{"compound": "4H-CSi", "space_group": "No. 186", "system": "complex of vanadium at the silicon position and a carbon monovacancy, C(h) and Si(h) sites, M = 1 μB (q = 0) and 0 μB (q = -1)", "method": "HISS", "remark": "the spin is unsure; the carrier changes its orbital on the way; from an extrapolated curve; such barriers missed their lab check, and real ones can be far lower", "classical hole-capture energy barrier from the crossing of the configuration-coordinate curves, initial charge -1 [eV]": 1.15}